DFT results

According to r²SCAN+U+rVV10, TiCl3 [No. 12] has a calculated density of 2.64 g/cc and a formation energy ΔEcp relative to the most competing phases of -108 meV/atom. Experiment gives TiCl3 (hexagonal) a density of 2.64 g/cm³ (298 K).
At the HSEsol level, K2AgPdCl6 [No. 128] shows a calculated density of 3.44 g/cc and a formation energy ΔEcp relative to the most competing phases of 39 meV/atom.